## H-terminated Ge(111) (one H per top-layer Ge atom), surface Ge atom (bonded to H and 3 Ge; level with the surface's top heavy atom; one of 9 alike)
r2SCAN on r2SCAN+rVV10 geometries results
Q_Bader of Ge (ground state): 0.29 e
atoms-in-molecules (AIM) charge on Ge with the core vacancy present and its charge counted: 0.00 e